- HgZn3O4 in Pmn21, Se substituting for O (site 2 of 3), 1 in 16: DFT (r2SCAN) substitution energy 1.85 eV
- ordered InP0.25As0.75 in Pm, no. 6, Si replacing P (Si_{P}), 1 out of 4: DFT (r2SCAN) (remark: doubtful) substitution energy 1.72 eV
- (010)-oriented Fe2Pt2PdNi surface in Cm, no. 8, film thickness 5.7 Å: HSE12 net spin moment 1.48 μB per atom
- ordered NbW0.5Mo0.5Si4 in Cmm2, no. 35, neutral H interstitial (H_{i}), 36-atom supercell: BEEF-vdW density of states N(E) averaged over approximately EF ± 0.4 eV 0.255 states/eV per atom
- Cs2RuO2Cl4 in I4/mmm: PET-MAD-S 1.6 (machine-learned potential) volume per atom 28.6 Å³ per atom
- ordered MgSi0.25Ge0.75P0.5As1.5 in P1, no. 1: PET-OMAD-S (machine-learned potential) bulk modulus B 59 GPa
- Pt2Cu in R-3m: DFT (r2SCAN) E_form -0.11 eV atom⁻¹
- Ca2PdZn4Si3 in P-4m2, no. 115, Ag replacing Zn (Ag_{Zn}) (site 1 of 3), 1 out of 12: EV93 density of states N(E) averaged over approximately EF ± 0.4 eV 0.329 states/eV per atom
- (0001)-oriented Mg3Au2Ag2 surface in R-3m, no. 166, film thickness 6.7 Å: DFT (r2SCAN) computed band-gap energy 0.00 eV
- Ta2MoCo9 in P-3m1, no. 164, neutral Ta-site vacancy (V_{Ta}), vs. pure elements, 36 atoms/cell: DFT (PBEsol) formation energy 4.44 eV
- Mg12AuIn3 in P4/mmm, no. 123, neutral In-site vacancy (V_{In}) (site 2 of 2), vs. pure elements, 32 atoms/cell: DFT (r2SCAN) (remark: doubtful) formation energy 1.40 eV
- ordered Cd0.8Zn0.2S0.8Se0.2 in R3m, no. 160: DFT (PBEsol) volume per atom 24.2 Å³ per atom
- (100)-oriented Zr4NiGa surface in I422, no. 97, film thickness 10.0 Å: optB88-vdW (remark: doubtful: it includes the strain energy of another functional's geometry) surface energy per unit area 2.06 J m⁻²
- ordered PdSe0.25S1.75 in R3, no. 146: DFT (r2SCAN) E_form -0.28 eV atom⁻¹
- Cs2PtF4Cl2 in I4/mmm, (100) surface, 7.0 Å film: HSE12 computed band-gap energy 4.39 eV
- Ag2Al in P4/nmm, no. 129, Pt replacing Ag (Pt_{Ag}) (next to 12 Ag), 1 out of 16: hybrid DFT (HSE06) substitution energy -0.21 eV